An H atom (of a hydroxyl; nearest O at 0.974 and 2.07 Å; its O has Ga at 1.89 Å (which has 4 O), Ga at 2.03 Å (6 O)) at interstitial H (charge +1; as a hydroxyl; nearest metals Ga at 2.3 Å, Ga at 2.5 Å, Ga at 2.5 Å, Ga at 2.7 Å and Ga at 3.2 Å) in amorphous In-Ga oxide (In:Ga = 1:5) was studied in HSE06 on r²SCAN geometries (remark: such values missed their lab check, which had only other elements; a learned potential made the glass), where its ²H quadrupolar coupling constant (C_Q) equals 0.267 MHz and its electric field gradient asymmetry parameter equals 0.09. Within r2SCAN meta-GGA, an H atom (of a hydroxyl; nearest O at 0.976 and 2.57 Å; its O has Ga at 2.10 Å (which has 5 O), In at 2.18 Å (5 O), In at 2.32 Å (6 O)) at interstitial H (charge -1; as a hydroxyl; nearest metals Ga at 2.5 Å, Ga at 2.6 Å, In at 2.6 Å, Ga at 2.8 Å and In at 2.8 Å) in amorphous indium gallium oxide with an atomic In:Ga ratio of 1:2 (remark: such values missed their lab check, which had only other elements; a learned potential made the glass; metals trap two of the electrons, and in HSE06 such forms are almost never as stable as charge +1; includes a lasting rearrangement of the glass) is found to have a ²H quadrupolar coupling constant (C_Q) of 0.270 MHz and an electric field gradient asymmetry parameter of 0.04. Within HSE06 on r²SCAN geometries, an H atom (of a hydroxyl; nearest O at 0.979 and 1.99 Å; its O has Ga at 1.89 Å (which has 4 O), Ga at 2.14 Å (5 O)) at interstitial H (charge +1; as a hydroxyl; nearest metals Ga at 2.3 Å, Ga at 2.6 Å, Ga at 2.7 Å, Ga at 3.1 Å and Ga at 3.3 Å) in amorphous Ga-Zn oxide (Ga:Zn = 2:1) (remark: such values missed their lab check, which had only other elements; a learned potential made the glass; includes a lasting rearrangement of the glass) is found to have a ²H quadrupolar coupling constant (C_Q) of 0.257 MHz and an electric field gradient asymmetry parameter of 0.09. Within LAK on r²SCAN geometries, an H atom (neighbours Zn at 1.72 Å (which has 4 O), Ga at 1.82 Å (4 O); nearest O at 2.52 and 2.63 Å) at an O vacancy holding one H (charge -1; as H on metal; the missing O was bonded to 1 In, 1 Ga and 1 Zn; nearest metals Zn at 2.2 Å, Ga at 2.2 Å, In at 2.5 Å, Ga at 2.8 Å and Zn at 3.1 Å) in amorphous 1:4:1 indium-gallium-zinc oxide (remark: such values missed their lab check, which had only other elements; a learned potential made the glass; it may ionize in a larger cell; metals trap two of the electrons, and in HSE06 such forms are almost never as stable as charge +1) is found to have a ²H quadrupolar coupling constant (C_Q) of 0.063 MHz and an electric field gradient asymmetry parameter of 0.10.